Formula	Symmetry	System	Functional	Remark	Initial-state N 1s binding-energy shift from the perfect crystal (one atom 1.2 Å from the defect's centre) [eV]	Initial-state N 1s binding-energy shift from the perfect crystal (one atom 1.9 Å from the defect's centre) [eV]	Initial-state N 1s binding-energy shift from the perfect crystal (mean over 2 atoms 2.7 Å from the defect's centre) [eV]	Initial-state N 1s binding-energy shift from the perfect crystal (mean over 2 atoms 2.9 Å from the defect's centre) [eV]	Initial-state N 1s binding-energy shift from the perfect crystal (one atom 3.4 Å from the defect's centre) [eV]
wurtzite AlN	P63mc	Be on Al's site next to Hf on Al's site, charge 0	DFT-r2SCAN	such values missed their lab check	-0.14	0.11	0.23	-0.47	0.46